First-principles data

crystal; system; theory; remark; result
gas-phase reaction Mo(N(CH3)2)4 + SiH3NHSiH3 → Mo(N(SiH3)2)(N(CH3)2)3 + HN(CH3)2; "second reactant: a molecular model of an imide bridge; surface modeled: silicon nitride"; PW6B95-D3(BJ)//ωB97X-D3(BJ); not checked against measurements; ΔH‡ (298 K, singlet path, vs. separated reactants) 31.3 kJ/mol
gas-phase reaction InMe2(OiPr) + H2O → InMe2(OH) + iPrOH; -; ωB97M-V//PBE0-D3(BJ); "not checked against measurements; the saddle lies below the separated products; the reactants first form a complex; the barrier from the reactants' complex may be much higher"; "enthalpy of activation, ΔH‡, at T = 298 K for a single step, with separated reactants as the zero of enthalpy -57.5 kJ/mol; ΔG^‡ at 298 K, 1 bar for one step, referenced to isolated reactants -9 kJ/mol; ΔG^‡ at 500 K, 1 bar for one step, referenced to isolated reactants 24 kJ/mol; ΔG^‡ at 700 K, 1 bar for one step, referenced to isolated reactants 57 kJ/mol"